compound  system  functional  ground-state Bader charge of F [e]  q_Bader(F) with the core hole (hole charge included) [e]  adsorbate's uptake of Bader electrons in response to core ionisation (overstates the charge transfer)
surface-hydroxylated m-HfO₂(-111) (2.3 OH_t and 2.3 OH_br per nm²)  F atom (bonded to C, and to Hf of the surface) of intact adsorbed CH2F2, adsorption density 0.76 nm⁻²  r²SCAN on r²SCAN+rVV10 geometries  -0.68  0.03  0.10